1. AgAu2CaZn2 [P-3m1], -1% isotropic strain within the (0001) plane: HSE06 (remark: without LO-TO splitting) highest zone-center phonon 185 cm-1
2. Ge3SeSn2Te4 [I4mm]: TASK (remark: doubtful: the gap is so narrow that the bands may be inverted) hole mass (harmonic mean over directions) 0.094 m_e
3. I2LiRb [Cmcm]: BEEF-vdW electron effective mass 0.35 m_e
4. Mg4NbO5 [I4/m]: PBEsol volume 10 Å³/atom
5. InNdNi4 [F-43m]: AM05+U magnetic moment 0.5 μB/atom
6. SbTiZr [I4/mmm]: r2SCAN+SOC density of states within about 0.4 eV of the Fermi level 0.866 states/eV per atom
7. BaPt2Zn3 [P6/mmm]: r²SCAN formation energy -0.6 eV/atom
8. AlO3Pb [P-31m], uniaxially strained by -0.5% along [11-20]: PBEsol energy relative to the unstrained cell 0.189 meV/atom, uniaxial stress, positive in tension -0.804 GPa
9. In5P4Sb [Imm2], -1.2% isotropic strain within the (100) plane: PBEsol energy relative to the unstrained cell 2.833 meV/atom, mean in-plane stress, positive in tension -1.394 GPa
10. HfPtSe8SnTi [P2/m]: r2SCAN+D3(BJ) density 6.808 g/cm³, mean distance to the nearest neighbour 2.582 Å, lattice constant a 6.400 Å, lattice constant b 3.714 Å, lattice constant c 12.03 Å, β of the conventional cell 90.63 °
11. L10 IrV, +1% isotropic strain within the (100) plane: HSE06 calculated band gap 0.0 eV
12. Cl6K2RbSc [R-3], uniaxially strained by +1% along [11-20]: r²SCAN lattice constant a 7.844 Å, lattice constant c 17.99 Å, density 2.173 g/cm³, mean distance to the nearest neighbour 2.700 Å, shortest distance from Cl to its first shell of neighbours 2.500 Å, longest distance from Cl to its first shell of neighbours 2.505 Å
13. Al3In2P4Sb [R3m]: SevenNet-l3i5 (machine-learned potential) volume 25 Å³/atom
14. CuZn4 [I4/mmm]: MACE-MPA-0 (machine-learned potential) (remark: without LO-TO splitting) highest zone-center phonon 164 cm-1
15. Be3Hg2Se3Te2 [Cm]: PET-OMat-S (machine-learned potential) volume 24 Å³/atom
16. Sr2GeSiN4 [I-4], on the lattice of Ca2GeSiN4: r²SCAN mean distance to the nearest neighbour 1.924 Å, mean distance from the Sr site to its 4 nearest neighbours 2.482 Å
17. B4TaV [Immm]: r²SCAN volume 9 Å³/atom
18. CoMn [Pm-3m], +2.4% isotropic strain within the (110) plane: HSE06 magnetic moment 2.9 μB/atom
19. kesterite silver zinc tin sulfide, at 4 GPa: HSE06 volume 22 Å³/atom
20. Al3IrNiRu [P3m1]: SCAN density of states within about 0.2 eV of the Fermi level 0.419 states/eV per atom
21. TaAs2 (tantalum diarsenide) [P6422]: r²SCAN formation energy -0.1 eV/atom
22. GaIn2S3Sc6 [C2/m]: PBEsol bulk modulus 84 GPa
23. CsO2RbZn [I4mm]: r²SCAN (remark: doubtful) hole mass (harmonic mean over directions) 2.010 m_e
24. TaZnAl2 [I-4m2]: optB86b-vdW density of states within about 0.2 eV of the Fermi level 0.349 states/eV per atom, mean Fermi velocity 5.438 10⁵ m/s